crystal	space group	method	refractive index perpendicular to the c axis at 589 nm	refractive index for 589 nm light polarised parallel to the c-axis
anti-Ruddlesden–Popper Ca4As2O	I4/mmm	r²SCAN shifted to the HSE06 gap	3.05	2.80